Compound  Symmetry  Functional  net magnetization [Bohr magnetons per atom]
NpSb  Fm-3m  DFT (r2SCAN)  1.98